Calculated properties

Crystal, Space group, measured, Functional, Result
HfTaN2, "Pbcm, No. 57", -, r²SCAN, mass density 14.53 g/cm^3; decomposition energy ΔE_d (compound minus competing phases) 102 meV/atom; cohesion energy 7.51 eV/atom; DOS at the Fermi level 0.28 per eV per atom
Mg5Pd2, "P63/mmc, No. 194", -, r²SCAN, mass density 4.20 g/cm^3; decomposition energy ΔE_d (compound minus competing phases) -4 meV/atom; cohesion energy 2.86 eV/atom; DOS at the Fermi level 0.38 per eV per atom
MgZrBi, "P4/nmm, No. 129", -, r²SCAN+rVV10, mass density 7.59 g/cm^3; decomposition energy ΔE_d (compound minus competing phases) 222 meV/atom; cohesion energy 3.67 eV/atom; DOS at the Fermi level 0.55 per eV per atom
AgAlTeS, Cc, -, r²SCAN+rVV10, mass density 4.85 g/cm^3; decomposition energy ΔE_d (compound minus competing phases) 60 meV/atom; cohesion energy 3.73 eV/atom
MgZn4O5, "P3m1, No. 156", -, r²SCAN, mass density 5.14 g/cm^3; decomposition energy ΔE_d (compound minus competing phases) 22 meV/atom; cohesion energy 4.06 eV/atom
Na2Ti6O13 (disodium hexatitanate), "C2/m, No. 12", -, r²SCAN, mass density 3.51 g/cm^3; decomposition energy ΔE_d (compound minus competing phases) -2 meV/atom; cohesion energy 6.36 eV/atom
Rb2Cd5As4, "Cmcm, No. 63", -, r²SCAN+rVV10, mass density 5.84 g/cm^3; decomposition energy ΔE_d (compound minus competing phases) -13 meV/atom; cohesion energy 2.27 eV/atom
Bi6Zn2Ru8O27, "C2, No. 5", -, r²SCAN, mass density 8.14 g/cm^3; decomposition energy ΔE_d (compound minus competing phases) 44 meV/atom; cohesion energy 4.56 eV/atom; DOS at the Fermi level 0.13 per eV per atom
Tm3Fe2Ge3, "Cmcm, No. 63", -, PBEsol, mass density 9.75 g/cm^3; decomposition energy ΔE_d (compound minus competing phases) 5 meV/atom; DOS at the Fermi level 0.54 per eV per atom
InBi (indium monobismuthide), "Fm-3m, No. 225", -, r²SCAN+rVV10, mass density 8.94 g/cm^3; decomposition energy ΔE_d (compound minus competing phases) 60 meV/atom; cohesion energy 2.58 eV/atom; DOS at the Fermi level 0.61 per eV per atom
Hf3Ni3Sb4, "I-43d, No. 220", -, r²SCAN, mass density 10.76 g/cm^3; decomposition energy ΔE_d (compound minus competing phases) 47 meV/atom; cohesion energy 4.93 eV/atom
Ta3Al, "Cmcm, No. 63", -, revTPSS, mass density 13.89 g/cm^3; DOS at the Fermi level 0.45 per eV per atom
B3 calcium monotelluride, -, "CaTe (B1, Fm-3m): density 4.33 g/cm³; CaTe (Fm-3m): cohesive energy 662 kJ/mol (heats of formation)", r²SCAN+rVV10, mass density 3.19 g/cm^3; decomposition energy ΔE_d (compound minus competing phases) 330 meV/atom; cohesion energy 3.96 eV/atom
PtGe2 (platinum digermanide), "Pnnm, No. 58", -, optB86b-vdW, mass density 10.54 g/cm^3; decomposition energy ΔE_d (compound minus competing phases) -1 meV/atom; DOS at the Fermi level 0.36 per eV per atom
HfZr2Bi3, Cmcm, -, r²SCAN, mass density 10.90 g/cm^3; decomposition energy ΔE_d (compound minus competing phases) -9 meV/atom; cohesion energy 4.51 eV/atom; DOS at the Fermi level 0.58 per eV per atom
Cu2ZnSiSe4 (copper zinc silicon selenide), "Pmn21, No. 31", "density 5.22 g/cm³ (orthorhombic wurtz-stannite, observed)", r²SCAN, mass density 5.27 g/cm^3; decomposition energy ΔE_d (compound minus competing phases) 4 meV/atom; cohesion energy 3.49 eV/atom